DFT results

Al5Sc4Mg in P4/mmm, #123 was studied in HSE06, where its DOS near EF (about ±0.2 eV) equals 0.413 states/eV per atom. Within HISS, a GaNiSc2(110) slab in P4/mmm, #123 (slab thickness = 4.5 Å) is found to have a DOS near EF (about ±0.2 eV) of 0.826 states/eV per atom. a Nb5Te(010) slab in Cmmm, #65 (slab thickness = 20.6 Å) was studied in r2SCAN+SOC, where its DOS near EF (about ±0.2 eV) equals 0.818 states/eV per atom. A (100)-oriented slab of AgAuSc (t ≈ 9 Å, outermost Ag atoms replaced with Pd) was studied in HSE06, where its DOS near EF (about ±0.2 eV) equals 0.572 states/eV per atom. a RuPu(110) slab in Pm-3m, #221 (slab thickness = 9.4 Å) was studied in r2SCAN (remark: doubtful), where its DOS near EF (about ±0.2 eV) equals 1.303 states/eV per atom, its spin polarisation near the Fermi level equals 47.51 % and its maximum atom-resolved spin moment equals 5.168 μB. an IrScO4(010) slab in P21/c, #14 (slab thickness = 7.6 Å) was studied in r2SCAN, where its DOS near EF (about ±0.2 eV) equals 0.459 states/eV per atom. a Cu3Pt4W(100) slab in I4/mmm, #139 (slab thickness = 3.9 Å) was studied in r2SCAN, where its DOS near EF (about ±0.2 eV) equals 0.701 states/eV per atom. Sn4Co in Ccce, #68 was studied in vdW-DF3-opt1, where its DOS near EF (about ±0.2 eV) equals 0.443 states/eV per atom.